Simulation summary

compound  symmetry  system  theory  V/N [Å³ per atom]
Mo$_3$WIr$_2$Ni$_2$  No. 42  -  GGA-PBEsol  13.8
Na$_3$AuO  No. 221  under biaxial strain of +3% in the (001) plane  BEEF-vdW  20.8